platinum diselenide (P63/mmc, No. 194) was studied in mTASK, where its density of states within about 0.2 eV of the Fermi level equals 0.528 states/eV per atom.

SbS (F-43m, No. 216) was studied in HSE06+D3(BJ), where its density of states within about 0.2 eV of the Fermi level equals 0.605 states/eV per atom and its mean Fermi velocity equals 7.315 10⁵ m/s.

Ta3Nb2Rh (P4/mmm, No. 123) (+1.5% (001) biaxial strain) was studied in GAM, where its density of states within about 0.2 eV of the Fermi level equals 0.881 states/eV per atom.

Within DFT-HSE06, YGaO3 (Pm-3m) is found to have a formation energy of -2.61 eV/atom.

Within DFT-HSE06, Zn2Cd2S2SeTe (Fmm2) is found to have a median energy of the optical transitions of 6.215 eV.

Within DFT-r2SCAN, TiCo (Pm-3m, No. 221) (+1% (110) biaxial strain) is found to have a net magnetic moment of 0.45 μB/atom.

C6H3I2NTe3 (P-1, No. 2) was studied in r2SCAN+D3(BJ) (remark: doubtful: the gap is so narrow that the bands may be crossed or inverted), where its calculated band gap equals 0.04 eV.

Within DFT-r2SCAN, BaSrCl4 (P4/mmm, No. 123) (remark: doubtful) is found to have a mean electron effective mass of 0.75 m_e.

Within DFT-HSE06, KAu2PO4 (I-42m, No. 121) (remark: doubtful) is found to have a calculated smallest direct gap of 1.834 eV.

Ti6IrCo (I4/mmm, No. 139) (shear strain of +6.75% between the [110] and [001] directions) was studied in DFT-r2SCAN, where its density of states within about 0.2 eV of the Fermi level equals 1.042 states/eV per atom, its spin polarisation near the Fermi level equals -0.08 % and its largest spin moment on one atom equals 1.358 μB.

In5N2Sb3 (Imm2, No. 44) (+1.6% axial strain in the [010] direction) was studied in PET-OMAD-S (machine-learned potential), where its volume equals 23.2 Å³/atom.

Within DFT-PBEsol, Ti3Sn (Pm-3m, No. 221) (remark: doubtful) is found to have a mean Fermi velocity of 2.012 10⁵ m/s.

Within LDA (VWN), SbGaO3 (Pm-3m, No. 221) is found to have a calculated band gap of 0.97 eV.

Ti6NbAl5 (P2/m, No. 10) (under an applied pressure of 4 GPa) was studied in BLYP, where its density of states within about 0.4 eV of the Fermi level equals 0.830 states/eV per atom.

Within HISS, CoPtNi2Si4 (I4mm, No. 107) is found to have a volume of 11.7 Å³/atom.

MoSn4S8Se2 (P3m1, No. 156) was studied in OFR2, where its density of states within about 0.4 eV of the Fermi level equals 0.184 states/eV per atom.